Simulation summary

formula	case	method	remark	r(Cl-Cl) [angstrom]	d(Cl–Hf_surf) [angstrom]	perpendicular height above the outermost heavy atom of the adsorbate-free substrate [angstrom]
fluorinated monoclinic HfO2(001), with 7.6 bridging F per nm²	Cl atom (bonded to Cl, and to Hf of the surface) of intact adsorbed Cl2, coverage 0.95 per nm²	r²SCAN+rVV10	one of several forms of this termination; the surface is metastable, as it has a lower form	2.02	2.74	1.5